First-principles data

Formula & Symmetry & Case & experiment & Method & Remark & Result \\
\hline
Co2Ga3 & I4/mmm & - & - & r2SCAN & the magnetic order is undecided & net magnetization 0.28 μB/atom \\
cubic MoC & - & - & density = 9.15 g/cm³ (fcc) & r2SCAN & - & mass density 8.65 g/cm3; ΔE vs. competing phases 319 meV per atom; atomisation energy per atom 6.46 eV/atom; total density of states (TDOS) at E$_F$ 0.58 per eV per atom \\
orthorhombic ZrTi$_2$Ni intermetallic & Cmcm & - & - & r2SCAN & - & average volume per atom 16.9 Å^3/atom \\
triclinic VAs$_2$O$_6$ & P1 & - & - & r2SCAN+U & - & bulk modulus K 175 GPa \\
cubic cesium sulfide (Cs$_2$S) & Fm$\bar{3}$m & - & Cs2S (Pnma): cohesive energy = 2.74 eV per atom (heats of formation) & diffusion Monte Carlo on cohesion (with LDA's fixed nodes) & - & DMC cohesive energy 2.74 eV/atom \\
trigonal aluminum chromium titanium nitride (AlCr$_2$TiN$_4$) & P3m1 & - & - & r2SCAN & - & average volume per atom 9.5 Å^3/atom \\
orthorhombic Be$_2$SiON$_2$ & Pmc2$_1$ & - & - & r2SCAN & - & average volume per atom 7.9 Å^3/atom \\
monoclinic copper zirconium oxide (Cu$_2$ZrO$_5$) & P2$_1$/m & - & - & r2SCAN & - & formation enthalpy -1.60 eV/atom \\
Cs2ZnGe4S10 & I-4 & - & - & HSE06 & - & formation enthalpy -0.74 eV/atom \\
cubic scandium titanium oxide (ScTi$_3$O$_6$) & Ia$\bar{3}$ & - & - & r2SCAN & the magnetic order is undecided & largest site-resolved magnetic moment 0.68 Bohr magnetons; magnetization 0.31 T; abs((N_↑ − N_↓)/(N_↑ + N_↓)) at E$_F$ 94 %; energy advantage of parallel spin alignment over the best alternative arrangement 3 meV per magnetic atom \\
Nb12MnIr3 & Fm-3 & - & - & r2SCAN & the magnetic order is undecided & largest site-resolved magnetic moment 3.01 Bohr magnetons; magnetization 0.00 T; abs((N_↑ − N_↓)/(N_↑ + N_↓)) at E$_F$ 0.00 %; energy advantage of parallel spin alignment over the best alternative arrangement -3 meV per magnetic atom \\
tetragonal magnesium zirconium oxide (Mg$_3$ZrO$_5$) & P4$_2$/mmc & - & - & r2SCAN & - & net magnetization 0.00 μB/atom \\
orthorhombic copper iron chromium oxide (Cu$_2$Fe$_3$CrO$_8$) & P222$_1$ & (112) face & - & r2SCAN & may be polar & specific surface energy 1.35 J m⁻² \\
cubic zinc cobalt fluoride (ZnCoF$_6$) & Fm$\bar{3}$m & - & - & r2SCAN & - & mass density 3.49 g/cm3; atomisation energy per atom 3.52 eV/atom \\
hexagonal holmium iron boride (Ho$_3$Fe$_{11}$B$_4$) & P6/mmm & - & - & r2SCAN & 4f moments left out; the magnetic order is undecided & net magnetization 0.69 μB/atom \\
B20 RhSi & - & - & - & r2SCAN & - & G-modulus 95 GPa; Young's modulus 253 GPa \\